With r²SCAN, we obtain for an O atom (bonded to 3 In and 1 Ga; 2.44 Å from the defect) at an O vacancy holding two H (charge 0; as two H on metals; the missing O was bonded to 3 In and 1 Ga; nearest metals Ga at 2.1 Å, In at 2.2 Å, In at 2.2 Å, In at 2.3 Å and In at 3.6 Å) in amorphous In-Ga mixed oxide with a molar In-to-Ga ratio of 3:1 (remark: such values missed their lab check; a learned potential made the glass) a ¹⁷O quadrupole coupling constant (C_Q) of 2.03 MHz and an asymmetry ηQ of the quadrupole coupling tensor of 0.62.
With LAK on r2SCAN geometries, we obtain for an O atom (bonded to 2 In, 1 Ga and 1 Zn; 2.84 Å from the defect) at interstitial H (charge -1; as a hydroxyl; nearest metals Zn at 2.3 Å, Zn at 2.4 Å, Ga at 2.6 Å, In at 2.6 Å and In at 3.0 Å) in amorphous oxide with a metal composition of In:Ga:Zn = 1:3:2 (remark: such values missed their lab check; a learned potential made the glass; metals trap two of the electrons, and in HSE06 such forms are almost never as stable as charge +1) a ¹⁷O quadrupole coupling constant (C_Q) of 2.76 MHz.
With r²SCAN, we obtain for an O atom (bonded to 4 Zn; 3.10 Å from the defect) at interstitial H (charge +1; as a hydroxyl; nearest metals Zn at 2.4 Å, Ga at 2.5 Å, Zn at 2.6 Å, Ga at 2.6 Å and Zn at 2.8 Å) in amorphous Ga-Zn mixed oxide with a molar Ga-to-Zn ratio of 1:5 (remark: such values missed their lab check; a learned potential made the glass) a ¹⁷O quadrupole coupling constant (C_Q) of -2.09 MHz and an asymmetry ηQ of the quadrupole coupling tensor of 0.66.
With r²SCAN, we obtain for an O atom (bonded to 4 In at 2.20 to 2.23 Å) in amorphous In-Ga-Zn oxide (In:Ga:Zn = 3:2:1) (defect-free, quenched sample 8) (remark: such values missed their lab check; a learned potential made the glass) a ¹⁷O quadrupole coupling constant (C_Q) of -1.95 MHz and an asymmetry ηQ of the quadrupole coupling tensor of 0.54.
With HSE06 on r2SCAN geometries, we obtain for an O atom (bonded to 3 Ga; 3.04 Å from the defect) at interstitial H (charge +1; as a hydroxyl; nearest metals Ga at 2.3 Å, Ga at 2.3 Å, Ga at 2.5 Å, Ga at 3.3 Å and Ga at 3.3 Å) in amorphous Ga-Zn mixed oxide with a molar Ga-to-Zn ratio of 5:1 (remark: such values missed their lab check; a learned potential made the glass) a ¹⁷O quadrupole coupling constant (C_Q) of 5.58 MHz.
With r²SCAN, we obtain for an O atom (neighbours In at 2.05 Å (which has 5 O), In at 2.09 Å (6 O), In at 2.19 Å (6 O); 2.94 Å from the defect) at an O vacancy (charge 0; the missing O was bonded to 1 In, 2 Ga and 1 Zn; nearest metals Ga at 1.6 Å, Ga at 1.6 Å, In at 2.2 Å, Zn at 2.4 Å and In at 3.7 Å) in amorphous oxide with a metal composition of In:Ga:Zn = 2:1:1 (remark: such values missed their lab check; a learned potential made the glass) a ¹⁷O quadrupole coupling constant (C_Q) of 3.62 MHz and an asymmetry ηQ of the quadrupole coupling tensor of 0.78.
Calculations on an O atom (bonded to 1 In, 1 Ga and 1 Zn; 3.54 Å from the defect) at interstitial H (charge +1; as a hydroxyl; nearest metals Zn at 2.3 Å, Zn at 2.4 Å, Zn at 2.8 Å, Zn at 2.9 Å and In at 2.9 Å) in amorphous oxide with a metal composition of In:Ga:Zn = 1:3:6 with HSE06 on r2SCAN geometries (remark: such values missed their lab check; a learned potential made the glass) yield a ¹⁷O quadrupole coupling constant (C_Q) of 5.62 MHz.
Calculations on an O atom (bonded to 2 In and 2 Ga; 2.84 Å from the defect) at interstitial H (charge -1; as H on metal; nearest metals In at 1.8 Å, Ga at 1.9 Å, Ga at 2.6 Å, In at 2.7 Å and Ga at 3.2 Å) in amorphous In-Ga mixed oxide with a molar In-to-Ga ratio of 1:2 with r²SCAN (remark: such values missed their lab check; a learned potential made the glass; usually not the lowest form at this charge) yield a ¹⁷O quadrupole coupling constant (C_Q) of 1.84 MHz and an asymmetry ηQ of the quadrupole coupling tensor of 0.58.
With HSE06 on r2SCAN geometries, we obtain for an O atom (bonded to 2 In and 2 Zn; 3.50 Å from the defect) at an O vacancy with one H 4.6 Å away (charge +1; as H on metal; the missing O was bonded to 1 In and 3 Zn; the metals nearest to the vacant site are Zn at 1.9 Å, Zn at 2.3 Å, In at 2.6 Å, Zn at 2.9 Å and Ga at 3.2 Å) in amorphous InGaZnO4 (cooled at 270 K/ps) (remark: such values missed their lab check; a learned potential made the glass; includes a lasting rearrangement of the glass) a ¹⁷O quadrupole coupling constant (C_Q) of 5.10 MHz.
Calculations on an O atom (bonded to 4 In; 2.71 Å from the defect) at interstitial H (charge -1; as H on metal; nearest metals In at 1.9 Å, In at 2.0 Å, In at 2.8 Å, In at 3.3 Å and In at 3.6 Å) in a-In2O3 with HSE06 on r2SCAN geometries (remark: such values missed their lab check; a learned potential made the glass; usually not the lowest form at this charge; the sign means little, as η is near 1) yield a ¹⁷O quadrupole coupling constant (C_Q) of 2.91 MHz.
Calculations on an O atom (bonded to 1 In and 2 Ga; 3.77 Å from the defect) at interstitial H (charge -1; as H on metal; nearest metals In at 1.8 Å, In at 2.0 Å, Ga at 2.7 Å, In at 3.5 Å and In at 3.6 Å) in amorphous In-Ga oxide (In:Ga = 2:1) with HSE06 on r2SCAN geometries (remark: such values missed their lab check; a learned potential made the glass; usually not the lowest form at this charge; includes a lasting rearrangement of the glass) yield a ¹⁷O quadrupole coupling constant (C_Q) of 5.62 MHz.
With r²SCAN, we obtain for an O atom (bonded to 1 In, 1 Ga and 1 Zn at 1.82 to 2.09 Å) (the lower in coupling of 2 such) in amorphous oxide with a metal composition of In:Ga:Zn = 3:1:1 (non-defective cell, melt-quench realization 8) (remark: such values missed their lab check; a learned potential made the glass) a ¹⁷O quadrupole coupling constant (C_Q) of -3.69 MHz and an asymmetry ηQ of the quadrupole coupling tensor of 0.56.
With r²SCAN, we obtain for an O atom (bonded to 1 In and 2 Ga; 3.57 Å from the defect) at interstitial H (charge +1; as a hydroxyl; nearest metals Ga at 2.5 Å, Ga at 2.6 Å, In at 2.7 Å, Ga at 3.2 Å and Ga at 3.4 Å) in amorphous In-Ga mixed oxide with a molar In-to-Ga ratio of 1:5 (remark: such values missed their lab check; a learned potential made the glass; includes a lasting rearrangement of the glass) a ¹⁷O quadrupole coupling constant (C_Q) of 3.53 MHz and an asymmetry ηQ of the quadrupole coupling tensor of 0.47.
With HSE06 on r2SCAN geometries, we obtain for an O atom (neighbours Zn at 1.94 Å (which has 4 O), Zn at 1.98 Å (4 O), In at 2.14 Å (5 O), In at 2.49 Å (6 O); 2.4 Å from the defect) at interstitial H (charge -1; as H on metal; nearest metals Zn at 1.7 Å, In at 1.9 Å, Zn at 2.2 Å, In at 2.5 Å and Zn at 2.9 Å) in amorphous In-Zn mixed oxide with a molar In-to-Zn ratio of 1:3 (remark: such values missed their lab check; a learned potential made the glass; usually not the lowest form at this charge) a ¹⁷O quadrupole coupling constant (C_Q) of -1.83 MHz and an asymmetry ηQ of the quadrupole coupling tensor of 0.74.
Calculations on an O atom (bonded to 3 Ga at 1.82 to 2.01 Å) in amorphous oxide with a metal composition of In:Ga:Zn = 1:4:1 (non-defective cell, melt-quench realization 6) with HSE06 on r2SCAN geometries (remark: such values missed their lab check; a learned potential made the glass) yield a ¹⁷O quadrupole coupling constant (C_Q) of 3.88 MHz.
With HSE06 on r2SCAN geometries, we obtain for an O atom (bonded to 3 Ga and 1 Zn; 3.74 Å from the defect) at an O vacancy holding two H (charge 0; as two H on metals; the missing O was bonded to 2 Ga and 1 Zn; nearest metals Ga at 1.7 Å, Ga at 1.9 Å, Zn at 2.0 Å, Zn at 3.0 Å and Ga at 3.1 Å) in amorphous Ga-Zn oxide (Ga:Zn = 2:1) (remark: such values missed their lab check; a learned potential made the glass) a ¹⁷O quadrupole coupling constant (C_Q) of 2.17 MHz.